amorphous TiO2 with 4.1 OH per nm², (cyclopentadienyl)tris(dimethylamido)hafnium adsorbed, 1.46 nm² cell; r²SCAN+rVV10 (remark: one patch of a glass that a learned potential made; the adsorbed molecule has a nearly broken bond); shortest distance from the molecule's N to the surface's Ti: 2.02 angstrom; shortest distance from the molecule's Hf to the surface's O: 2.25 angstrom; adsorption-induced elongation of the molecule's longest-stretched Hf-N bond: 24 %; Q_Bader(adsorbate): 0.33 e